Computed values

r²SCAN with the RPA's correction predicts that L12 scandium trialuminide (Pm-3m) has a mean energy of a set of vacancies with the RPA's correction of 1.17 eV. r²SCAN with the RPA's correction gives tetragonal HfCo2Si2 (I4/mmm) a mean energy of a set of vacancies with the RPA's correction of 1.78 eV. r²SCAN with the RPA's correction gives MnP-type nickel monosilicide (Pnma) a mean energy of a set of vacancies with the RPA's correction of 1.35 eV. r²SCAN with the RPA's correction gives TaPt2 (Immm) a mean energy of a set of vacancies with the RPA's correction of 2.31 eV. r²SCAN with the RPA's correction predicts that tetragonal ScPt5Ge (P4/mmm) has a mean energy of a set of vacancies with the RPA's correction of 2.01 eV. r²SCAN with the RPA's correction gives cubic LiMgPt2 (Fm-3m) a mean energy of a set of vacancies with the RPA's correction of 1.31 eV. r²SCAN with the RPA's correction predicts that hexagonal RbAu5 (P6/mmm) has a mean energy of a set of vacancies with the RPA's correction of 0.83 eV. r²SCAN with the RPA's correction predicts that hexagonal TaPd3 (P63/mmc) has a mean energy of a set of vacancies with the RPA's correction of 2.00 eV.